{"formula": "amorphous gallium zinc oxide with an atomic Ga:Zn ratio of 1:2", "case": "O atom (bonded to 2 Ga and 1 Zn; 2.29 Å from the defect) at an O vacancy (charge +2; the missing O was bonded to 3 Zn; nearest metals Zn at 1.8 Å, Zn at 1.9 Å, Ga at 3.0 Å, Ga at 3.1 Å and Ga at 3.2 Å)", "xc": "DFT (r2SCAN)", "remark": "not checked against measurements; a learned potential made the glass; includes a lasting rearrangement of the glass; without the cell's charged background, about 0.2 eV higher per unit of positive charge; with the core hole its sign may differ", "initial-state chemical shift of the O 1s binding energy from its mean in the defect-free film [eV]": 0.64, "initial-state O 1s core-level binding energy shift relative to the same atom in the defect-free structure [eV]": 0.44}
{"formula": "c-BN", "case": "hydrogen interstitial defect next to sulfur replacing nitrogen, charge +1, spin 1/2, about Cs symmetry, nucleus: S with 4 B at 1.72 to 1.80 Å, part of the defect, 1.72 Å from the atom with the most spin", "xc": "hybrid DFT (HSE06)", "remark": "this charge is never the stable one; the isotropic part lacks core polarization", "smallest-magnitude principal component of A(³³S) [MHz]": -13.1, "sulfur-33 hyperfine interaction principal value of second-largest magnitude [MHz]": -14.2, "³³S principal hyperfine coupling constant of largest magnitude [MHz]": -17.4}
{"formula": "surface reaction RhH(PF₃)₄(ads) → RhH(PF₃)₃(ads) + PF₃(ads) on NH-covered Rh(111) (5.7 NH per nm²)", "case": "1.57 nm² cell", "xc": "r2SCAN+rVV10//rev-vdW-DF2", "remark": "the same calculation in rev-vdW-DF2 missed its lab check on clean surfaces' barriers; any barrier to entering the layer is left out; the slab's lower magnetic state isn't used", "transition-state energy referenced to the vapor-phase reactant [eV]": -1.88}
{"formula": "the reaction CH3OH* → CH2OH* + H* on Ir(111) precovered with 1.9 hfac per nm²", "case": "1.61 nm² cell, hfac: hexafluoroacetylacetonate", "xc": "optB88-vdW//rev-vdW-DF2", "remark": "the same calculation in rev-vdW-DF2 missed its lab check on clean surfaces' barriers; the clean surface's cell may differ in width", "change in apparent activation energy relative to the clean surface, both measured from the gas phase [eV]": -0.05}
{"formula": "a-SiO₂ (4.1 OH/nm²)", "case": "those unreacted O-H bonds that were held in place (2 per cell) around the step O-H* + O-SiMe2(NMe2)* → (O)2SiMe2* + HNMe2 (earlier: SiMe2(NMe2)2 binds at O-H and loses NMe2 as HNMe2), 1.5 nm² cell", "xc": "finite-field PBEsol", "remark": "not checked against measurements; one small patch, and a learned potential made the glass; the product may have lower forms; each bond is taken as a local mode", "combined infrared band strength of their stretches following the step, for polarisation normal to the surface [km/mol]": 35}
{"formula": "HfCp(NMe2)3 adsorbed on aminated monoclinic HfO2(001), with 3.8 bridging NH2 and 3.8 bridging OH per nm²", "case": "coverage 0.95 per nm², intact", "xc": "ωB97M-V//r2SCAN+rVV10", "remark": "not checked against measurements; the surface is metastable, as it has a lower form", "binding energy to the surface (negative if bound) [eV]": -1.20}
{"formula": "(0001)-oriented GaN with OH (θ = 0.75) and H₂O (θ = 0.25) preadsorbed on separate top Ga atoms, plus HF adsorbed at an areal density of 1.9 × 10¹⁴ cm⁻²", "case": "1.05 nm² cell", "xc": "r2SCAN+rVV10", "remark": "a rebuilt layer, which a real surface needn't reach; the polar slab has an unscreened field; the starting surface has a lower form", "broken back-bond count per simulation cell": 7}
{"formula": "antipolar o-HfO₂ (Pbca) with 6.25% of cation sites occupied by Al and 6.25% by Ta", "case": "clamped to the polar phase's (001) plane at -2% biaxial strain, in its own lowest orientation, one quasi-random Hf28Al2Ta2O64 cell", "xc": "r2SCAN+rVV10", "remark": "not checked against measurements", "energy relative to the polar o-phase (Pca2_1) film [meV per formula unit]": -17.8}
{"formula": "2×1-reconstructed Ge(100) slab with both atoms of every dimer singly H-terminated", "case": "F atom (bonded to Ge of the surface; F-surface Ge 1.80 Å) of reacted XeF2 (split into Xe (with no bond to the surface) and 2 × F (on Ge)), coverage 0.78 per nm²", "xc": "PBEsol ΔSCF on r2SCAN+rVV10 geometries", "remark": "not checked against measurements; other products may be lower", "ΔBE(F 1s) vs. F bonded to Xe in XeF₂(g) [eV]": -2.87}
{"formula": "the reaction Si3H8* → SiH3SiH2SiH2* + H* on Si-terminated tetragonal MoSi2(112) precovered with 6.5 Br per nm²", "case": "1.24 nm² cell", "xc": "rev-vdW-DF2", "remark": "this method missed its lab check on clean surfaces' barriers; the layer has a lower arrangement that the search missed; the surface itself rearranges; the layer rearranges into a higher form than its reference, and a lower one may exist", "transition-state energy referenced to the vapor-phase reactant [eV]": 0.67}
{"formula": "adsorbate-free Al(111)", "case": "C atom (in C5H5; bonded to H and 2 C; one of 4 alike) of the adsorbed product of the step RuCp2 → Ru(C5H5)* + C5H5*, coverage 0.91 per nm²", "xc": "RPBE ΔSCF on r2SCAN+rVV10 geometries", "remark": "its lab check passed, but had no case like this; the product may have lower forms", "C 1s binding energy (referenced to the Fermi level, calibrated to one measured line) [eV]": 284.14}
{"formula": "P substituted for Si at the coincidence interface of bilayer graphene on Pnma NiSi(010)", "case": "one solute atom per 1.13 nm², matched at 4:21 surface cells, rotated by 12.6°, graphene strained by 2.4% and 1%", "xc": "r2SCAN+rVV10", "remark": "not checked against measurements; an idealized interface, with no sites tried inside the graphene", "surface segregation energy of a substitutional solute from bulk NiSi onto the NiSi fracture surface (< 0 when bound) [eV]": -0.71}
{"formula": "baddeleyite (ZrO₂)", "case": "hydrogen interstitial defect next to lanthanum replacing zirconium, charge -1, spin 1/2, about C1 symmetry", "xc": "PBEsol on HSE06 geometries", "remark": "this charge is never the stable one", "total spin population on the H atoms [electrons]": 0.02, "total spin population on the La atoms [electrons]": 0.01, "total spin population on the O atoms [electrons]": 0.33, "total spin population on the Zr atoms [electrons]": 0.64}
{"formula": "bixbyite In₂O₃", "sg": "Ia3̄", "case": "zinc replacing indium next to titanium replacing indium, charge +1, spin 1/2, on the In site with 6 O at a mean 2.19 Å and the In site with 6 O at a mean 2.19 Å, about C1 symmetry, nucleus: Ti with 6 O at 1.88 to 2.16 Å, part of the defect, 5.7 Å from the atom with the most spin", "xc": "hybrid DFT (HSE06)", "remark": "transition-metal guests' couplings missed their lab check; a lower, rearranged state exists", "isotropic hyperfine parameter a for ⁴⁷Ti [MHz]": 0.01, "axial component of the ⁴⁷Ti hyperfine tensor, (A∥ − a_iso)/2 [MHz]": -0.02}
{"formula": "Al(CH₃)F₂ adsorbate on Pt(111)", "xc": "rev-vdW-DF2", "remark": "a bond is so stretched that an adsorbate may be little more than its pieces", "ΔZPE of adsorption [eV]": 0.03, "net Bader charge of the adsorbate [e]": 0.64, "work-function difference between the surface with and without the adsorbate, one adsorbate per 1.29 nm² [eV]": 0.29, "highest harmonic wavenumber of the adsorbate [cm-1]": 3030}
{"formula": "amorphous gallium zinc oxide with an atomic Ga:Zn ratio of 5:1", "case": "O atom (neighbours Ga at 1.91 Å (which has 5 O), Ga at 1.92 Å (5 O), Zn at 2.02 Å (5 O); 2.94 Å from the defect) at an O vacancy (charge 0; the missing O was bonded to 2 Ga and 2 Zn; nearest metals Ga at 1.5 Å, Ga at 1.7 Å, Zn at 2.5 Å, Zn at 2.6 Å and Ga at 3.3 Å)", "xc": "r2SCAN with half a core hole", "remark": "such values missed their lab check; a learned potential made the glass", "O K-edge XANES onset shift (same atom, with defect minus without) [eV]": -0.81, "shift of the intensity-weighted mean energy of the O K-edge absorption vs. the same atom with the defect absent [eV]": 0.03}
{"formula": "Si2CN4", "sg": "Aea2", "case": "Ba on Si's site", "xc": "DD-RSH-CAM", "trap level Et − Ev (0/-) [eV]": 2.13, "trap depth Ec − Et (0/-) [eV]": 5.33, "trap level Et − Ev (-/2-) [eV]": 3.06, "trap depth Ec − Et (-/2-) [eV]": 4.40}
{"formula": "β-Si₃N₄(0001) with F and NH coverages of 6.0 and 6.0 nm⁻²", "case": "recoil ejection of H from the surface, kick 25° from the outward normal at a random open azimuth to the H atom, which has 1 H-N bond to the surface and lies 0.45 Å below the highest atom, 1.50 nm² cell at 0 K", "xc": "r2SCAN+rVV10 on r2SCAN geometries", "remark": "not checked against measurements", "energy cost of removing a neutral hydrogen atom with all atomic positions fixed [eV]": 5.05}
{"formula": "the product complex of the gas-phase ligand exchange Ta(CH3O)5 + SiH2Cl2 → Ta(CH3O)4Cl + SiH2ClOCH3", "case": "singlet", "xc": "ωB97M-V//ωB97X-D3(BJ)", "remark": "not checked against measurements", "enthalpy at 298 K with respect to the infinitely separated reactants [kJ mol⁻¹]": -125.6}
{"formula": "GaAs", "case": "platinum interstitial defect, neutral, 1e20 defects/cm³", "xc": "PBEsol (partly with r2SCAN force constants) + T-matrix and Boltzmann transport", "remark": "the same calculation in r2SCAN missed its lab check; rough, as an atom is too loosely held to be harmonic", "mean phonon relaxation rate due to defect scattering at 0.5 THz [ns⁻¹]": 1.8, "mean phonon relaxation rate due to defect scattering at 1 THz [ns⁻¹]": 9.8, "mean phonon relaxation rate due to defect scattering at 1.5 THz [ns⁻¹]": 40, "mean phonon relaxation rate due to defect scattering at 2 THz [ns⁻¹]": 83, "mean phonon relaxation rate due to defect scattering at 3 THz [ns⁻¹]": 95, "mean phonon relaxation rate due to defect scattering at 4 THz [ns⁻¹]": 69}
{"formula": "OH-terminated amorphous Al₂O₃ (7.2 OH nm⁻²)", "case": "C atom (bonded to 3 H and N; one of 4 alike) of intact adsorbed W(NtBu)2(NMe2)2, coverage 0.45 per nm²", "xc": "HSE06 ΔSCF on r2SCAN+rVV10 geometries", "remark": "its lab check passed, but had no case like this; one small patch, and a learned potential made the glass; the surface is metastable, as it has a lower form; at best metastable, as a reacted form is lower", "C 1s binding energy (referenced to the vacuum level of the adsorbate-free surface, calibrated to one measured line) [eV]": 290.02}
{"formula": "bare Si(100), with buckled dimers (p(2×2))", "case": "C atom (bonded to 2 H, N and C; C-N 1.49 Å, C-C 1.52 Å; one of 2 alike) of intact adsorbed Zr(NEtMe)4, coverage 0.42 per nm²", "xc": "r2SCAN ΔSCF on r2SCAN+rVV10 geometries", "remark": "its lab check passed, but had no case like this; partly dissociated, with a bond stretched by over 18%", "C 1s binding energy (referenced to the vacuum level of the adsorbate-free surface, calibrated to one measured line) [eV]": 290.89}
{"formula": "reaction WCl5(g) + 5/2 chd(g) → W(s) + 5/2 C6H6(g) + 5 HCl(g)", "case": "chd: 1,3-cyclohexadiene", "xc": "ωB97M(2) with measured sublimation enthalpies", "remark": "the same calculation in ωB97M-V missed its lab check", "heat of reaction at 298 K (ΔH) [eV]": -0.39}
{"formula": "α-AlF3(01-12) at its sixfold site", "case": "ligand transfer F* + BBr3 → Br* + BFBr2, which hands Br to a top Al atom (originally bonded to 6 F), 1.92 nm² cell", "xc": "r2SCAN+rVV10", "Bader charge of the reacting Al at the TS [e]": 2.66, "Bader charge of the reacting F at the TS [e]": -0.87, "Bader charge of the reacting B at the TS [e]": 2.02, "Bader charge of the reacting Br at the TS [e]": -0.76}